First-principles data

SrPt3Cu2 [P6/mmm] | r²SCAN | lightness (L*): 83 | a* (CIELAB colour): -1 | yellowness (b*): 4 | CIELAB chroma C*: 5